DFT results

crystal & system & theory & remark & result \\
\hline
gas-phase reaction Zr(CH3)2Cp2 → ZrCp2 + C2H6 & - & ωB97M(2)//PBE0-D3(BJ) & not checked against measurements & heat of reaction, ΔH, at 298 K 172.2 kJ mol⁻¹ \\
gas-phase reaction S(OMe)2 → SH(OMe) + HCHO & - & ωB97M-V//PBE0-D3(BJ) & not checked against measurements & ΔrH(298 K) 41.5 kJ mol⁻¹; Gibbs free energy change of the reaction at 298 K and 1 bar -7 kJ mol⁻¹; Gibbs free energy change of the reaction at 500 K and 1 bar -41 kJ mol⁻¹; Gibbs free energy change of the reaction at 700 K and 1 bar -75 kJ mol⁻¹ \\
metathesis reaction GeCl$_4$ + AlI$_3$ → GeCl$_3$I + AlClI$_2$ in the gas phase & - & CCSD(T)//ωB97X-D3(BJ) & not checked against measurements & reaction enthalpy ΔH$_r$ (298 K) -17.6 kJ mol⁻¹ \\
gas-phase reaction Zr(nPr)Cl3 → ZrHCl3 + propene & - & r2SCAN-D4//PBE0-D3(BJ) & not checked against measurements & ΔrH(298 K) 138.2 kJ mol⁻¹ \\
gas-phase reaction Al(CH3CH(CH3)O)(CH3)2 + Si(OH)(CH3)(OSiH3)2 → Al(OSi(CH3)(OSiH3)2)(CH3CH(CH3)O)(CH3) + CH4 & second reactant: a molecular model of a silanol beside a methyl; surface modeled: a low-k organosilicate & r2SCAN-D4//ωB97X-D3(BJ) & not checked against measurements; the new group bends back onto the metal, which a surface may not allow & reaction enthalpy ΔH$_r$ (298 K) -185.8 kJ mol⁻¹ \\
gas-phase insertion reaction of SiH$_2$ with MoOCl$_4$ giving MoO(SiH$_2$Cl)Cl$_3$ & - & PW6B95-D3(BJ)//ωB97X-D3(BJ) & the same calculation in ωB97M-V missed its lab check on transition metals' reaction enthalpies; a species has a lower, rearranged form & reaction enthalpy ΔH$_r$ (298 K) -296.0 kJ mol⁻¹ \\
the gas-phase reaction Si(nBu)Cl3 → SiHCl3 + C4H8 & C4H8: 1-butene & ωB97M-V//PBE0-D3(BJ) & not checked against measurements & ΔrH(298 K) 141.4 kJ mol⁻¹; Gibbs free energy change of the reaction at 298 K and 1 bar 92 kJ mol⁻¹; Gibbs free energy change of the reaction at 500 K and 1 bar 55 kJ mol⁻¹; Gibbs free energy change of the reaction at 700 K and 1 bar 18 kJ mol⁻¹ \\
the gas-phase reaction Ta(NtBu)(NEt2)3 → Ta(NtBu)H(NEt2)2 + EtN=CHMe & - & PBE0-D3(BJ) & not checked against measurements & ΔrH(298 K) 172.4 kJ mol⁻¹; entropy change of the reaction at 298 K and 1 bar 196 J/(mol K) \\
gas-phase protolysis Ni(tmeda)Cl2 + N2H4 → Ni(NH2NH)(tmeda)Cl + HCl & tmeda: tetramethylethylenediamine & PW6B95-D3(BJ)//ωB97X-D3(BJ) & the same calculation in ωB97M-V missed its lab check on transition metals' reaction enthalpies; a ground state's spin is unsure & reaction enthalpy ΔH$_r$ (298 K) 136.9 kJ mol⁻¹ \\
gas-phase reaction HfI4 + Si(NH2)(OSiH3)3 → Hf(NH2)I3 + SiI(OSiH3)3 & second reactant: a molecular model of an amino group on oxide; surface modeled: silicon oxynitride & r2SCAN-D4//ωB97X-D3(BJ) & not checked against measurements; the pair has a much lower bound form, so the molecule may stay on the site instead & reaction enthalpy ΔH$_r$ (298 K) 50.3 kJ mol⁻¹ \\
metathesis reaction NbF$_5$ + Si$_2$H$_6$ → NbHF$_4$ + SiH$_3$SiH$_2$F in the gas phase & - & CCSD(T)//ωB97X-D3(BJ) & not checked against measurements & reaction enthalpy ΔH$_r$ (298 K) 42.5 kJ mol⁻¹ \\
gas-phase reaction POCl3 + H2O → POCl2(OH) + HCl & - & r2SCAN-D4//PBE0-D3(BJ) & not checked against measurements & ΔrH(298 K) -40.0 kJ mol⁻¹ \\
gas-phase reaction SiI4 + H2O → SiI3(OH) + HI & - & r2SCAN-D4//PBE0-D3(BJ) & - & ΔrH(298 K) -26.8 kJ mol⁻¹ \\
gas-phase reaction Ti(NMe2)(OMe)3 → TiH(OMe)3 + MeN=CH2 & - & r2SCAN-D4//PBE0-D3(BJ) & not checked against measurements & ΔrH(298 K) 197.4 kJ mol⁻¹ \\
the gas-phase ligand exchange B(CH3)3 + Zn(C2H5)2 → B(CH2CH3)(CH3)2 + Zn(C2H5)(CH3) & - & ωB97M-V//ωB97X-D3(BJ) & not checked against measurements & reaction enthalpy ΔH$_r$ (298 K) -13.6 kJ mol⁻¹; reaction free energy ΔG at 100 °C and 1 bar -19.0 kJ mol⁻¹; reaction free energy ΔG at 200 °C and 1 bar -20.9 kJ mol⁻¹; reaction free energy ΔG at 300 °C and 1 bar -22.8 kJ mol⁻¹; reaction free energy ΔG at 400 °C and 1 bar -24.9 kJ mol⁻¹ \\
gas-phase reaction Ag(NEt2) → Ag(NHEt) + C2H4 & - & r2SCAN-D4//PBE0-D3(BJ) & not checked against measurements & ΔrH(298 K) 92.2 kJ mol⁻¹ \\
the gas-phase reaction As(OiPr)3 + H2O → As(OH)(OiPr)2 + iPrOH & - & PBE0-D3(BJ) & not checked against measurements & ΔrH(298 K) 3.3 kJ mol⁻¹; entropy change of the reaction at 298 K and 1 bar 36 J/(mol K) \\
gas-phase reaction Al(CH2CHCH2)(C2H5)2 → Al(CH2CHCH2) + CH3CH2CH2CH3 & - & rev-vdW-DF2//PBE0-D3(BJ) & not checked against measurements & heat of reaction, ΔH, at 298 K 83.9 kJ mol⁻¹ \\
gas-phase reaction WOBr4 + SiH4 → W(O)HBr3 + SiH3Br & - & PBE0-D3(BJ) & not checked against measurements & ΔrH(298 K) -13.3 kJ mol⁻¹; entropy change of the reaction at 298 K and 1 bar 32 J/(mol K) \\
gas-phase reaction Zn(CH$_3$)$_2$ + HI → Zn(CH$_3$)I + CH$_4$ & - & r2SCAN-D4//ωB97X-D3(BJ) & - & reaction enthalpy ΔH$_r$ (298 K) -176.5 kJ mol⁻¹ \\
the gas-phase abstraction Ru(dmbd)(CO)3 + H → Ru(CH3C(CH2)C(CH2)CH2)(CO)3 + H2 & dmbd: 2,3-dimethylbutadiene & PW6B95-D3(BJ)//ωB97X-D3(BJ) & the same calculation in ωB97M-V missed its lab check on transition metals' reaction enthalpies & reaction enthalpy ΔH$_r$ (298 K) -48.6 kJ mol⁻¹ \\
metathesis reaction WF$_6$ + Zn(C$_2$H$_5$)$_2$ → W(C$_2$H$_5$)F$_5$ + Zn(C$_2$H$_5$)F in the gas phase & - & r2SCAN-D4//ωB97X-D3(BJ) & not checked against measurements & reaction enthalpy ΔH$_r$ (298 K) 45.3 kJ mol⁻¹ \\
gas-phase abstraction reaction of TiCl$_4$ with CH$_3$ to give TiCl$_3$ and CH$_3$Cl & - & CCSD(T)//ωB97X-D3(BJ) & the same calculation in ωB97M-V missed its lab check on transition metals' reaction enthalpies & reaction enthalpy ΔH$_r$ (298 K) 25.4 kJ mol⁻¹ \\
gas-phase reaction GaH3 + H2O → GaH2(OH) + H2 & - & PBE0-D3(BJ) & not checked against measurements & ΔrH(298 K) -48.5 kJ mol⁻¹; entropy change of the reaction at 298 K and 1 bar -14 J/(mol K) \\
the gas-phase reaction Ti(OEt)4 + HF → TiF(OEt)3 + EtOH & - & PBE0-D3(BJ) & not checked against measurements & ΔrH(298 K) -45.3 kJ mol⁻¹; entropy change of the reaction at 298 K and 1 bar 15 J/(mol K) \\
gas-phase reaction Ta(NtBu)Et3 → Ta(NtBu)HEt2 + C2H4 & - & PBE0-D3(BJ) & not checked against measurements & ΔrH(298 K) 134.7 kJ mol⁻¹; entropy change of the reaction at 298 K and 1 bar 137 J/(mol K) \\
gas-phase reaction CH3C(O)OH + SiH(OSiH3)3 → H2 + Si(OSiH3)3(OC(O)(CH3)) & second reactant: a molecular model of a hydride; surface modeled: silica & ωB97M-V//ωB97X-D3(BJ) & not checked against measurements & reaction enthalpy ΔH$_r$ (298 K) -110.3 kJ mol⁻¹; reaction free energy ΔG at 100 °C and 1 bar -87.3 kJ mol⁻¹; reaction free energy ΔG at 200 °C and 1 bar -81.7 kJ mol⁻¹; reaction free energy ΔG at 300 °C and 1 bar -76.4 kJ mol⁻¹; reaction free energy ΔG at 400 °C and 1 bar -71.5 kJ mol⁻¹ \\
gas-phase reaction SiH3CH3 → CH4 + SiH2 & - & r2SCAN+rVV10//PBE0-D3(BJ) & not checked against measurements & heat of reaction, ΔH, at 298 K 241.2 kJ mol⁻¹ \\
gas-phase reaction Ni(iPr-dad)2 → Ni(CH3CH(CH3)NCHCHNCHCH3)(iPr-dad) + CH3 & iPr-dad: 1,4-diisopropyl-1,4-diazabutadiene & optB88-vdW//PBE0-D3(BJ) & not checked against measurements; a ground state's spin is unsure & heat of reaction, ΔH, at 298 K 230.4 kJ mol⁻¹ \\
gas-phase reaction SiCl3N(C(CH3)(NCH(CH3)2))(CH(CH3)2) → SiCl3NHCH(CH3)2 + CH3CH(CH3)NCCH2 & - & ωB97M(2)//PBE0-D3(BJ) & not checked against measurements & heat of reaction, ΔH, at 298 K 142.3 kJ mol⁻¹ \\
the gas-phase reaction Mn(EtCp)2 + HF → Mn(EtCp)F + EtCpH & - & PBE0-D3(BJ) & not checked against measurements; the functionals disagree widely; a ground state's spin is unsure & ΔrH(298 K) -39.8 kJ mol⁻¹; entropy change of the reaction at 298 K and 1 bar 101 J/(mol K) \\
gas-phase ligand exchange MoCp2Cl2 + AlH3 → MoHCp2Cl + AlH2Cl & - & ωB97M-V//ωB97X-D3(BJ) & not checked against measurements & reaction enthalpy ΔH$_r$ (298 K) -115.9 kJ mol⁻¹; reaction free energy ΔG at 100 °C and 1 bar -117.6 kJ mol⁻¹; reaction free energy ΔG at 200 °C and 1 bar -118.0 kJ mol⁻¹; reaction free energy ΔG at 300 °C and 1 bar -118.4 kJ mol⁻¹; reaction free energy ΔG at 400 °C and 1 bar -118.7 kJ mol⁻¹ \\